Calculated properties

rhombohedral YIn2GaBr6 in #146 by r²SCAN+rVV10 → heat of formation -1.2 eV per atom
cubic Nb6RuPd in #200 by r2SCAN meta-GGA → heat of formation -0.2 eV per atom
NdMg in Pm-3m by r2SCAN meta-GGA → heat of formation -0.1 eV per atom
V2Rh3Ir3 in Pmmm by r2SCAN meta-GGA → heat of formation -0.5 eV per atom
Ba2PdAu4Ga3 in P-4m2 by r2SCAN meta-GGA → heat of formation -0.6 eV per atom
orthorhombic Sr4CuAg3 in #25 by r2SCAN meta-GGA → heat of formation -0.2 eV per atom
monoclinic PbCd2ZnF8 in #10 by r2SCAN meta-GGA → heat of formation -2.5 eV per atom
monoclinic BeCN2 in #8 by r²SCAN+rVV10 → heat of formation -0.5 eV per atom
Sc4ZnGa3 in R-3m by r2SCAN meta-GGA → heat of formation -0.6 eV per atom
monoclinic Rb2SiH4 in #11 by r2SCAN meta-GGA → heat of formation -0.2 eV per atom
tetragonal Ta2MoB2 in #127 by r2SCAN meta-GGA → heat of formation -0.8 eV per atom
monoclinic RaMoN3 in #12 by r2SCAN meta-GGA → heat of formation -0.6 eV per atom